DFT-PBE gives a neutral missing oxygen atom (Va$_{O}$) (next to 3 Lu and 1 V) in LuFeVO$_4$ [R3m] (28-atom cell, from the pure elements) a formation energy of 6.22 eV.

PET-OMat-S (machine-learned potential) gives a neutral missing hydrogen atom (V$_{H}$) in cubic LaH$_2$ (48-atom cell, H-rich) a formation energy of 1.30 eV.

rSCAN gives a neutral Ag-on-Bi antisite in K2AgBi [Cmcm] (32-atom cell, from the pure elements) (remark: doubtful: it includes the strain energy of another functional's geometry) a formation energy of 2.41 eV.

SevenNet-0 (machine-learned potential) predicts that a neutral missing tellurium atom (V$_{Te}$) (next to 2 La and 4 Te) in a sheet of LaYTe$_6$ (32-atom cell, from the pure elements) has a formation energy of 0.46 eV.

PBE+D3 gives a neutral Te-on-Se antisite in tetradymite-type Sb2SeTe2 [R-3m] (under +2% of biaxial strain in the (0001) plane, 35-atom cell, from the pure elements) (remark: doubtful: it includes the strain energy of another functional's geometry) a formation energy of 0.56 eV.

MACE-MPA-0 (machine-learned potential) predicts that a neutral missing nitrogen atom (V$_{N}$) (next to 2 In and 4 Sc) in Sc$_3$InN$_4$ [I4/mmm] (32-atom cell, from the pure elements) has a formation energy of 1.98 eV.

DFT (LDA) predicts that a neutral C vacancy (next to 6 Zr) in Zr3TiC4 [Pm-3m] (32-atom cell, from the pure elements) (remark: doubtful: it includes the strain energy of another functional's geometry) has a formation energy of 1.25 eV.

LAK predicts that a neutral aluminum-on-ruthenium antisite (Al$_{Ru}$) in Ru$_2$Al$_3$ [I4/mmm] (25-atom cell, Al-rich) (remark: doubtful: it includes the strain energy of another functional's geometry) has a formation energy of -0.13 eV.

DFT-PBE gives a neutral Sr vacancy (site 1 of 2) in Sr3Nb2TiO9 [P-3m1] (30-atom cell, from the pure elements) (remark: doubtful: it includes the strain energy of another functional's geometry) a formation energy of 2.78 eV.

r2SCAN+rVV10 predicts that a neutral molybdenum-on-niobium antisite (Mo$_{Nb}$) in NbMoS$_4$ [P$\bar{6}$m2] (24-atom cell, from the pure elements) (remark: doubtful: it includes the strain energy of another functional's geometry) has a formation energy of 0.46 eV.

AM05 predicts that a neutral molybdenum-on-zirconium antisite (Mo$_{Zr}$) in C15 ZrMo$_2$ (24-atom cell, Zr-rich) (remark: doubtful: it includes the strain energy of another functional's geometry) has a formation energy of 2.06 eV.

PET-OMat-S (machine-learned potential) gives a neutral missing nitrogen atom (V$_{N}$) (site 4 of 8) in SnGeSiN$_4$ [Pm] (28-atom cell, from the pure elements) a formation energy of 4.41 eV.

DFT-PBE gives a neutral Ti vacancy (site 1 of 3) in ZrTiN2 [Amm2] (24-atom cell, from the pure elements) a formation energy of 2.54 eV.

DFT-PBEsol gives a neutral tellurium-on-chromium antisite (Te$_{Cr}$) in a sheet of GeCrTe$_3$ (30-atom cell, from the pure elements) a formation energy of 1.11 eV.

MACE-MPA-0 (machine-learned potential) predicts that a neutral tin-on-hafnium antisite (Sn$_{Hf}$) in Hf$_2$CSn MAX phase (32-atom cell, from the pure elements) has a formation energy of 3.81 eV.

DFT-r2SCAN predicts that a neutral missing yttrium atom (V$_{Y}$) in Y$_3$ScCu$_4$ [Im$\bar{3}$m] (32-atom cell, from the pure elements) has a formation energy of 2.36 eV.

DFT-PBE gives a neutral missing oxygen atom (V$_{O}$) (site 2 of 2) in anhydrite-type NaO$_4$Cl (36-atom cell, from the pure elements) (remark: doubtful: it includes the strain energy of another functional's geometry) a formation energy of -0.12 eV.

DFT-PBE gives a neutral missing nitrogen atom (V$_{N}$) in InN [F$\bar{4}$3m] (32-atom cell, N-rich) (remark: doubtful: it includes the strain energy of another functional's geometry) a formation energy of 1.10 eV.

rev-vdW-DF2 predicts that a neutral missing molybdenum atom (V$_{Mo}$) in WMo$_2$Si$_6$ [C222] (36-atom cell, from the pure elements) (remark: doubtful: it includes the strain energy of another functional's geometry) has a formation energy of 2.56 eV.

DFT (LDA) predicts that a neutral sulfur-on-hafnium antisite (S$_{Hf}$) (next to 3 Se and 3 Te) in Hf$_2$SSe$_2$Te [P3m1] (24-atom cell, from the pure elements) (remark: doubtful: it includes the strain energy of another functional's geometry) has a formation energy of 3.88 eV.

PET-OMat-S (machine-learned potential) predicts that a neutral Cd vacancy in a sheet of CdBr2 (36-atom cell, Br-rich) has a formation energy of 1.32 eV.

SevenNet-l3i5+D3(BJ) (machine-learned potential) predicts that a neutral missing silicon atom (V$_{Si}$) (site 1 of 2) in GeSi$_2$N$_4$ [P2$_1$/m] (28-atom cell, from the pure elements) has a formation energy of 11.46 eV.

DFT-PBEsol gives a neutral C-on-N antisite (site 2 of 2) in Ti4CN3 [R-3m] (32-atom cell, from the pure elements) a formation energy of 1.84 eV.

DFT-r2SCAN gives a neutral N vacancy (next to 1 Nb and 5 Ti) in Ti4NbN5 [C2/m] (30-atom cell, from the pure elements) a formation energy of 2.84 eV.

PBE+D4 predicts that a neutral missing indium atom (V$_{In}$) in In$_2$GaAl$_3$As$_6$ [C2/m] (36-atom cell, from the pure elements) (remark: doubtful: it includes the strain energy of another functional's geometry) has a formation energy of 1.42 eV.

DFT-PBE predicts that a neutral missing silicon atom (V$_{Si}$) (site 8 of 9) in GeSi$_3$ [P3m1] (36-atom cell, Ge-rich) has a formation energy of 3.45 eV.

DFT-PBE gives neutral interstitial boron (B$_{i}$) in WC-type NbN (under -0.8% of biaxial strain in the (0001) plane, 36-atom cell, N-rich) a formation energy of 4.41 eV.

DFT-PBE predicts that neutral interstitial lithium (Li$_{i}$) in ZnO [P4$_2$/mnm] (32-atom cell, from the pure elements) (remark: doubtful: it includes the strain energy of another functional's geometry) has a formation energy of -0.46 eV.

DFT-r2SCAN predicts that a neutral Ag vacancy in Cs2RbAgF6 [Fm-3m] (40-atom cell, from the pure elements) (remark: doubtful: it includes the strain energy of another functional's geometry) has a formation energy of 5.76 eV.

PBE+D3(BJ) gives a neutral missing titanium atom (V$_{Ti}$) in TiPtSe$_4$ [P$\bar{3}$m1] (24-atom cell, from the pure elements) a formation energy of 5.11 eV.

DFT (LDA) predicts that a neutral aluminum-on-antimony antisite (Al$_{Sb}$) in Al$_3$As$_2$Sb [I$\bar{4}$m2] (30-atom cell, from the pure elements) (remark: doubtful: it includes the strain energy of another functional's geometry) has a formation energy of 2.68 eV.

DFT-PBE gives a neutral Hf vacancy in TiHfO4 [Pmma] (24-atom cell, from the pure elements) (remark: doubtful) a formation energy of 15.92 eV.